Simulation summary

When Y_Ba in Ba2Y2O5 (space group C2/m, no. 12) is calculated with r²SCAN with HSE06 band edges, the (+1/0) thermodynamic transition level above the valence band edge is 4.32 eV and the (+1/0) thermodynamic transition level below the conduction band edge is 0.03 eV.